rutile magnesium fluoride (P42/mnm, No. 136), Fe dopant on a Mg site (Fe(Mg)) by DD-RSH-CAM → nearest-neighbor Fe-F distance (charge state +3) 1.72 angstrom, off-center displacement of Fe (charge state +3) 0.01 angstrom, nearest-neighbor Fe-F distance (charge state +1) 1.93 angstrom, off-center displacement of Fe (charge state +1) 0.00 angstrom, nearest-neighbor Fe-F distance (charge state 0) 2.03 angstrom, off-center displacement of Fe (charge state 0) 0.00 angstrom
α-aluminum fluoride (R-3c, No. 167), Fe dopant on an Al site (Fe(Al)) by DD-RSH-CAM → nearest-neighbor Fe-F distance (charge state +3) 1.71 angstrom, off-center displacement of Fe (charge state +3) 0.00 angstrom, nearest-neighbor Fe-F distance (charge state 0) 1.89 angstrom, off-center displacement of Fe (charge state 0) 0.00 angstrom, nearest-neighbor Fe-F distance (charge state -1) 1.97 angstrom, off-center displacement of Fe (charge state -1) 0.00 angstrom